Calculated properties

PH$_{3}$ on the bare palladium (111) surface, intact molecule, surface coverage 0.95 nm^-2
functional: vdW-DF2
d$_{min}$(P_ads-Pd_surf): 2.56 Å